r2SCAN+rVV10 predicts that the cubic AlSb(110)/tetragonal CdZnTe2(100) [zincblende (110)] interface, fit 2 has a work of separation (WoS) of 1.13 J/m^2, a minimum atom–atom separation across the interface of 2.62 angstrom and an interface dipole potential step of 0.06 eV.